{"formula": "HgLi2SiS2Se2", "sg": "C2, monoclinic", "xc": "PET-OMat-S (machine-learned potential)", "G_VRH [GPa]": 17.04, "aggregate Young's modulus Y (VRH) [GPa]": 44.17, "Poisson's ratio (Voigt–Reuss–Hill average)": 0.296, "longitudinal sound velocity vl (polycrystalline) [km s⁻¹]": 3.732, "S-wave velocity of the polycrystalline material [km s⁻¹]": 2.007, "θD from the mean sound velocity [K]": 235.3}